{"compound": "InGaZnO4", "space_group": "P2/m", "system": "tin–vacancy defect pair (SnIn–VZn), Ga and Zn ordered in rows, charge 0, spin 1/2, on the In site with 6 O at a mean 2.19 Å, about C1 symmetry, nucleus: In with 6 O at 2.13 to 2.24 Å, 3.3 Å from the atom with the most spin", "method": "r2SCAN on HSE06 geometries", "remark": "this charge is never the stable one; the isotropic part lacks core polarization", "isotropic hyperfine coupling constant a_iso for ¹¹⁵In [MHz]": -7.42, "axial hyperfine parameter b for indium-115 (with A∥ = a + 2b) [MHz]": 0.14}
{"compound": "gaseous tBuF", "system": "name: tert-butyl fluoride", "method": "binary-encounter-Bethe (BEB) theory on Hartree-Fock orbitals with an ωB97M-V threshold", "peak value of the total electron ionisation cross-section Q_ion [Å²]": 11.2}